[r2SCAN] single H atom inserted into amorphous Ti42Si8N50, in one cell, at the highest saddle of the easiest endless path, with nearby atoms N 1.51, Ti 1.88, Si 1.94 Å away (remark: a learned potential made the glass): imaginary vibrational frequency of H in the fixed host (lowest of three modes) = 1265 cm⁻¹, vibrational frequency of H in the fixed host (middle of three modes) = 870 cm⁻¹, vibrational frequency of H in the fixed host (highest of three modes) = 1231 cm⁻¹
[r2SCAN] an extra H atom in amorphous Ti35Si22N43, in one cell, at the highest saddle of the easiest endless path, with nearby atoms N 1.41, Ti 1.82, Ti 2.19 Å away (remark: a learned potential made the glass): imaginary vibrational frequency of H in the fixed host (lowest of three modes) = 1058 cm⁻¹, vibrational frequency of H in the fixed host (middle of three modes) = 698 cm⁻¹, vibrational frequency of H in the fixed host (highest of three modes) = 1309 cm⁻¹
[r2SCAN] single H atom inserted into amorphous TiN, in one cell, at the highest saddle of the easiest endless path, with nearby atoms N 1.31, N 1.37, Ti 2.07, Ti 2.13, Ti 2.36, Ti 2.54, Ti 2.58 Å away (remark: a learned potential made the glass): imaginary vibrational frequency of H in the fixed host (lowest of three modes) = 1453 cm⁻¹, vibrational frequency of H in the fixed host (middle of three modes) = 1224 cm⁻¹, vibrational frequency of H in the fixed host (highest of three modes) = 1274 cm⁻¹